Computed values

When N_O in amorphous Ga-Zn oxide (Ga:Zn = 1:5) (charge +1, as N bonded to an O, with O bonded to Zn at 1.95 Å, Zn at 1.97 Å, and N bonded to Zn at 1.91 Å, Zn at 1.95 Å, Zn at 1.96 Å) is calculated with DFT (r2SCAN) (remark: a learned potential made the glass), the d(O–N) is 1.522 Å, the highest defect-mode frequency in the harmonic, fixed-host approximation is 778 cm^-1, the net atomic charge of that O from Bader analysis is -0.90 e and the net atomic charge of that N from Bader analysis is -0.85 e.